Calculated properties

crystal & symmetry & case & functional & remark & result \\
\hline
monoclinic hafnium oxide & - & C replacing O next to C replacing O & hybrid DFT (HSE06) & C_O–C_O(+6) may not be converged; C_O–C_O(+4) has rearranged away from the named sites; a level of C_O–C_O may be missing & (+4/+6) level relative to the valence band maximum 1.84 eV; (+4/+6) level's depth below the conduction band minimum 3.85 eV \\
LiMg4Os2H13 & P63/mmc & Dy on Li's site & r2SCAN with HSE06 band edges & further charges may be stable; 4f levels left out & (+1/+2) level relative to the valence band maximum 3.67 eV; (+1/+2) level's depth below the conduction band minimum 0.92 eV; (-1/+1) level relative to the valence band maximum 3.87 eV; (-1/+1) level's depth below the conduction band minimum 0.72 eV \\
Hf0.733Zn0.267Rh & Pm-3m & random solid solution & DFT (r2SCAN) & The cell didn't keep the structure that is given, since it was strained by 7%, so its values are those of a distorted form & average volume per atom 16.2 Å3/atom \\
wurtzite GaN & P63mc & Fe on Ga's site next to In on Ga's site & hybrid DFT (HSE06) & - & association energy for (Fe(Ga)-In(Ga))[+1] formed from Fe(Ga)[0] + In(Ga)[0] + h⁺ (> 0 is attractive) 0.07 eV; association energy for (Fe(Ga)-In(Ga))[0] formed from Fe(Ga)[0] + In(Ga)[0] (> 0 is attractive) 0.02 eV; association energy for (Fe(Ga)-In(Ga))[-1] formed from Fe(Ga)[-1] + In(Ga)[0] (> 0 is attractive) 0.02 eV \\